orthorhombic Ta2NbCN2 (#38), (010) surface, 4.6 Å film
functional: LDA
surface energy per unit area: 3.85 J m-2

tetragonal Al2CoCu (#123), (110) surface, 6.0 Å film
functional: PBE
density of states within about 0.2 eV of the Fermi energy: 0.596 states/eV per atom

2H-Ag, (0001) surface, 4.8 Å film
functional: PBE
surface energy per unit area: 0.73 J m-2
expt.: Ag (Fm-3m): mean surface energy 1.13 J/m² (solid-vapor interface)

RuCoSi2 (P21), (001) surface, 13.7 Å film
functional: LDA
remark: doubtful: it includes the strain energy of another functional's geometry
surface energy per unit area: 2.35 J m-2